First-principles data

r2SCAN run on 4H-silicon carbide, Ge_C center, Wyckoff 2b site, 4-fold coordinated by Si, mean neighbour distance 1.88 Å finished: distance from the Ge atom to its nearest neighbour, Si (charge +1) = 2.15 Å, displacement of the Ge atom from the lattice site (charge +1) = 0.03 Å, distance from the Ge atom to its nearest neighbour, Si (charge 0) = 2.15 Å, displacement of the Ge atom from the lattice site (charge 0) = 0.00 Å